Computed values

At the rev-vdW-DF2 level, SiHCH3 adsorbed on RhSi(011) (MnP type, b < a < c setting) with Si termination (remark: this method missed its lab check) shows a formation energy taking CH4(g), SiH4(g) and H2(g) as reference states of -0.84 eV.

According to LAK on r2SCAN geometries, an O atom (bonded to 1 In and 2 Ga; 3.20 Å from the defect) at an O vacancy (charge 0; the missing O was bonded to 3 In and 1 Ga; nearest metals In at 1.9 Å, In at 2.2 Å, In at 2.5 Å, Ga at 3.1 Å and Ga at 3.5 Å) in a-In-Ga-O (cation ratio In:Ga = 3:1) (remark: such values missed their lab check; a learned potential made the glass; it may ionize in a larger cell; includes a lasting rearrangement of the glass) has a ¹⁷O NMR quadrupolar coupling parameter C_Q of 5.27 MHz.

According to rev-vdW-DF2, the reaction BN(C(CH3)(NCH3))(CH3)* → Me-amd* + B* on Ru(10-15) (Me-amd: N,N'-dimethylacetamidinate) has a TS B···N distance (bond cleavage) of 2.15 Å, a ν‡ (magnitude of the imaginary frequency, fixed slab) of 239 1/cm, a q_Bader(ads) at the TS of -0.27 e and a ZPE(TS) − ZPE(reactant state) of -0.06 eV.

According to DD-RSH-CAM, the Ar_i defect in polar orthorhombic zirconia (remark: the carriers may be the host's own; a lower state may be missing; a charge may not be stable; a further charge may be stable; this method missed its lab check) has a maximum stable charge state of 4 e.

According to HSE06, interstitial Fe in 4H-SiC (P63mc) (4H polytype, charge +1, spin 3/2, about C3v symmetry, nucleus: Si with 4 C at 1.81 to 2.01 Å and 1 Fe at 2.15 Å, 2.15 Å from the atom with the most spin, mean of 3 alike) has a spin-up minus spin-down electron count in the atom's Voronoi cell of 0.009 electrons, a site-projected net spin of s character (PAW sphere) of -0.003 electrons, a PAW-sphere p spin population of the atom of 0.008 electrons and a Nd↑ − Nd↓ in the atom's PAW sphere of -0.004 electrons.

According to RPBE//r2SCAN+rVV10, the ligand transfer F* + Hacac → acac* + HF, which hands acac to a top La atom (originally bonded to 9 F) on LaF3(0001) facet (surface area of 1.33 nm² per cell) (remark: not checked against measurements) has an E_ads of the reactant prior to reaction (more negative = stronger binding) of 0.03 eV and an energy of the separated products relative to the separated reactants, in the most stable surface configuration found of 0.73 eV.

At the rev-vdW-DF2 level, SiCl4 on the 0.25 ML fcc-O (2×2) precovered Pt(111) surface (molecularly adsorbed at 0.94 per nm²) (remark: not checked against measurements; partly dissociated, with a bond stretched by over 18%; at best metastable, as a reacted form is lower in r2SCAN+rVV10; a bond of the surface opens) shows a binding energy to the surface (negative if bound) of -0.51 eV.

According to rev-vdW-DF2, CH3C on the Si/Ti-terminated (0001) surface of Ti5Si3 (remark: this method missed its lab check; the program warned about an electronic state) has a ΔEf [CH4(g)/H2(g) reference] of 0.68 eV.

At the ωB97M-V//ωB97X-D3(BJ) level, gaseous BH(iPr) (name: hydrido(isopropyl)boron) (remark: not checked against measurements; a ground state's spin is unsure) shows an adiabatic EA of 0.22 eV.

According to HSE06 on r2SCAN geometries, an O atom (of a hydroxyl; neighbours Ga at 1.87 Å (which has 4 O), Zn at 2.00 Å (4 O); H at 0.989 Å; 0.99 Å from the defect) at interstitial H (charge +1; as a hydroxyl; nearest metals Ga at 2.3 Å, Zn at 2.4 Å, Zn at 2.5 Å, Ga at 2.6 Å and Zn at 3.2 Å) in a-InGaZnO4 model prepared by cooling at 3 K/ps (remark: such values missed their lab check; a learned potential made the glass) has a ¹⁷O NMR quadrupolar coupling parameter C_Q of 6.36 MHz and an electric field gradient asymmetry parameter of 0.52.

According to r2SCAN-D4//PBE0-D3(BJ), the gas-phase reaction Al(CH3)2Cl → Al(CH2)Cl + CH4 (remark: the same calculation in ωB97M-V missed its lab check on main-group barriers) has a one-step enthalpy of activation, 298 K of 317.6 kJ mol⁻¹.

At the optB88-vdW//rev-vdW-DF2 level, the reaction SiI3CH3* → CH3* + SiI3* on Si-terminated C54-TiSi2(111) (remark: the same calculation in rev-vdW-DF2 missed its lab check; only an estimate, as no saddle converged) shows a reaction barrier measured from the adsorbed reactant of 1.28 eV and a saddle-point energy with respect to the gaseous reactant of 0.51 eV.

At the ωB97M-V/SMD//B3LYP-D4 level, the third transition state in the aqueous cleavage of the Si-O bond of SiH(OH)2-OSiH3 (a cluster model of hydrogen silsesquioxane) by HF (3 further explicit waters, etchant at 1 mol/L, associative path; at this point: Si-O breaks) shows a Wiberg bond order between the central Si and the leaving O of 0.20, a charge of the central Si in Knizia's intrinsic atomic orbital scheme of 1.71 e and an IAO atomic charge on the departing O atom of -0.88 e.

At the rev-vdW-DF2 level, Mn (single atom) / free-standing pristine 1L 1H-TaS2 (remark: not checked against measurements; assumes that the spin changes freely) shows a ΔE‡ for passage through the sheet, relative to the landing site of 2.90 eV.

According to HSE06 on r2SCAN geometries, an O atom (bonded to 3 Ga; 3.73 Å from the defect) at an O vacancy holding one H (charge +1; as H on metal; the missing O was bonded to 1 In and 2 Ga; nearest metals Ga at 2.0 Å, In at 2.0 Å, Ga at 2.4 Å, Ga at 3.5 Å and Zn at 3.5 Å) in amorphous In-Ga-Zn oxide (In:Ga:Zn = 2:3:1) (remark: such values missed their lab check; a learned potential made the glass) has a ¹⁷O NMR quadrupolar coupling parameter C_Q of 5.05 MHz.

At the LC-ωPBE-D3(BJ)/SMD//B3LYP-D4 with no outer waters level, the reaction [Ga(H2O)6]³⁺ + C3H4N2 ⇌ [Ga(C3H4N2)(H2O)5]³⁺ + H2O in aqueous solution (ligand, in any protonation state: imidazole) (remark: the same calculation in ωB97M-V/SMD missed its lab check; the method's mean absolute error on like measurements is 8.8 log units) shows a binding constant expressed as log10 K at 25 °C of 7.5.

According to rev-vdW-DF2, atomic F on the Al-terminated θ-CuAl2(001) surface (the most weakly bound atom of an adsorbed layer of 5.5 F atoms/nm² (4 per cell), with the others left on the surface, most stable site) has a frequency ν of the softest of the three localized F modes with the host held fixed of 78 1/cm, a F vibrational frequency (second highest of three modes, frozen lattice) of 143 1/cm and a highest of the three F normal-mode frequencies in a rigid host of 573 1/cm.

At the rev-vdW-DF2 level, Ti(CH3)Cl on the N/Ti-terminated (100) surface of TiN shows a shortest adsorbate-to-substrate Ti–N bond distance of 1.88 Å, a minimum Ti-Ti bond length between adsorbate and surface of 2.88 Å, a shortest adsorbate-to-substrate C–Ti bond distance of 2.47 Å, a shortest adsorbate-to-substrate Cl–Ti bond distance of 2.66 Å, a length of the Ti–C bond in the adsorbed state of 2.08 Å and a maximum C-H bond length within the adsorbate of 1.12 Å.

At the detailed balance with unit sticking on r2SCAN+rVV10//rev-vdW-DF2 level, HCN adsorbed on Si-terminated IrSi(011) (axes b < a < c) (remark: the same calculation in rev-vdW-DF2 missed its lab check on binding energies) shows a base-10 logarithm of the desorption rate constant in s⁻¹ at 200 °C of 0.9, a base-10 logarithm of the desorption rate constant in s⁻¹ at 300 °C of 3.7 and a base-10 logarithm of the desorption rate constant in s⁻¹ at 400 °C of 5.6.

According to ωB97M-V//ωB97X-D3(BJ), the gas-phase ion-pair formation e⁻ + BMe2(PH3) → BMe(PH3)⁺ (rearranged) + CH3⁻ + e⁻ (remark: not checked against measurements; a structure keeps a stray imaginary mode) has a thermodynamic energy threshold E_thr at 0 K of 9.58 eV.

At the rev-vdW-DF2 level, ScCl2 on the Al/Sc-terminated (111) surface of Al3Sc (remark: this method missed its lab check) shows a formation energy E_f with respect to solid scandium and gaseous HCl and H2 of -4.90 eV.

At the RPBE level, interstitial F at the coincidence interface of Si-terminated CoSi2(111) with N-terminated wurtzite AlN(000-1) (1 solute per 1.10 nm², 9:13 surface unit cell match, twist angle 13.9°, AlN strain 0.7% and 0.7%) (remark: the same calculation in r2SCAN missed its lab check; an idealized interface, with no sites tried inside the AlN; a lower, rearranged form isn't counted; a lower, rearranged form on a fracture surface isn't counted; the conductor would break within itself first) shows a Rice-Wang change in work of separation per solute atom, solute on the CoSi2 fracture surface (negative if embrittling) of -1.53 eV.

According to DD-r2SCAN + one-dimensional multiphonon theory with HSE06 coupling, interstitial B in monoclinic HfO2 (P21/c) (net spin 0 μB at charge -1 and 1 μB at charge -2) (remark: a lower electronic state was found; one charge is never the lowest (negative U); from an extrapolated curve; such values missed their lab check badly, and real capture can be far faster) has a direct NMP electron capture cross section, 300 K, charge state -1 of 3.7e-17 cm².

At the HSE06 level, hydrogen-occupied oxygen vacancy (one H) in a-In-Ga-Zn-O, metal atomic ratio In:Ga:Zn = 3:1:2 (remark: a learned potential made the glass; not checked against measurements) shows a site-to-site standard deviation of the H incorporation energy into the vacancy from H2 gas, per H, q = 0 (empty) and q = +1 (filled), EF at the CBM of 0.47 eV and a site-to-site standard deviation of the H incorporation energy into the vacancy from H2 gas, per H, q = +2 (empty) and q = +1 (filled), EF at the CBM of 0.47 eV.

According to HSE06, V_O with added N near the a-Al2O3/a-InGa3Zn2O8 interface (at a depth of 1.1 Å in amorphous InGa3Zn2O8 from interface 1) (remark: one site in one model; its depth differs with its charge) has a net spin moment of the cell at charge +4 of 1 μB, a d_min of the N atom (bond to O, q = +4) of 1.308 Å, a q_IAO(N), charge state +4 of 0.18 e and a peak single-atom spin from Hirshfeld population analysis, on N, in the +4 charge state of 0.55 μB.

At the r2SCAN level, the antiphase boundary on (110) in BAs (F-43m) (after sliding sideways from the ideal structure, with 10×10²⁰ free electrons per cm³) (remark: not checked against measurements) shows a fault energy per unit area of 237 mJ/m².

According to PBE0-D3(BJ)//ωB97X-D3(BJ), the gas-phase dissociative electron attachment e⁻ + TiCl4(NCMe) → TiCl4⁻ + MeCN (NCMe: acetonitrile) (remark: not checked against measurements) has a thermodynamic energy threshold E_thr at 0 K of -2.44 eV.

At the HSE06 ΔSCF on r2SCAN geometries level, O_i-N_Si in diamond cubic silicon (charge +1, atom: O with 2 Si at 1.61 to 1.65 Å, part of the defect) (remark: such values missed their lab check; one k-point can split like atoms by about 0.3 eV) shows an O 1s BE shift referenced to the O_i defect with charge 0 of 0.69 eV.

According to RPBE on rescaled r2SCAN geometries, a free-standing [100] nanowire (d = 1.55 nm) of silver (#225) (45 atoms per unit cell, T = 300 K, transport along the wire axis) (remark: not checked against measurements) has a Sharvin conductance of 18.5 G₀, a ballistic conductance per unit cross-sectional area of 0.718 ×10¹⁵ S/m², a (G_bal/A)/(G_bal/A)_bulk of 0.873 and a σ/σ_bulk (same constant τ) of 0.695.

At the ωB97M-V//ωB97X-D3(BJ) level, the gas-phase dissociation AcOMe⁺ → CH3OC(O)CH2 + H⁺ (parent molecule: methyl acetate) (remark: not checked against measurements) shows a ΔE_diss(0 K) of 7.58 eV.

At the r2SCAN+rVV10//rev-vdW-DF2 level, the reaction AlFI3* → AlFI2* + I* on Al-terminated Al3Ti(110) (remark: this method puts whole depositions too far uphill) shows a reaction energy with each species adsorbed separately of -0.93 eV.

According to transition-state theory on HSE06-D3(BJ)//r2SCAN+rVV10, the reaction [C4H10O3P]* + Ru(PhEt)(Et-chd) → [C4H10O3P]Ru(PhEt)* + Et-chd (Ru(PhEt)(Et-chd) = (1-ethyl-1,4-cyclohexadiene)(ethylbenzene)ruthenium) at a full inhibitor layer of butylphosphonic acid (bound by BuPO3H2 + OH* → PC4H10O3* + H2O; 3.4 per nm²) on amorphous SiO2 with 4.1 OH per nm² (1.45 nm² cell, gas at 10 Pa) (remark: not checked against measurements; no saddle was found; one patch of a glass that a learned potential made; the products lie above the transition state; the slab has a lower form; with estimated vibrations) has a log10(net TOF / s⁻¹) at 150 °C, without competing reactions of -28.6, a log10(net TOF / s⁻¹) at 250 °C, without competing reactions of -22.3 and a log10(net TOF / s⁻¹) at 350 °C, without competing reactions of -18.1.